First-principles data

barium strontium tantalum oxide Ba₃SrTa₂O₉ (space group #164), H replacing O (6-fold site), 1 of 27 replaced / DFT (r2SCAN) / substitution energy: 5.71 eV
Sr2PtNSb (space group P4/mmm), In substituting for Sb, 1 in 6 / DFT (r2SCAN) / substitution energy: 1.45 eV